- the gas-phase addition MoO2Br2 + CH4 → Mo(CH3O)(OH)Br2: ωB97X-D3(BJ) interatomic distance of the former H–C bond in the product 4.69 Å, Mayer bond order between the formerly bonded H and C atoms in the product 0.00, new H–O bond length in the product 0.97 Å, Mayer bond index for the H-O bond formed in the product 0.93, new C–O bond length in the product 1.42 Å, Mayer bond index for the C-O bond formed in the product 0.86
- intermediate of the gas-phase silylation Rh(EtCp)(chd) + SiH4 → Rh(SiH3)(chd) + EtCpH, singlet, whose only reacting bonds are the old Rh-C and the new Rh-Si; EtCpH: 1-ethylcyclopentadiene, chd: 1,3-cyclohexadiene: ωB97X-D3(BJ) H–C distance (bond formed in the reaction) 2.90 Å, MBO(H–C) for the bond formed during the reaction 0.00
- product complex of the gas-phase protolysis Rh(C2H4)2Cp + CH3OH → Rh(C2H4)2(CH3O) + CpH, spin multiplicity 1: ωB97X-D3(BJ) H–C distance (bond formed in the reaction) 1.11 Å, MBO(H–C) for the bond formed during the reaction 0.91
- transition state of the gas-phase silylation MoH2Cp2 + SiH4 → MoH2(SiH3)Cp + CpH, triplet channel: ωB97X-D3(BJ) r(H–C) for the bond being formed 1.63 Å, Mayer bond order (MBO) of the H–C bond being formed 0.27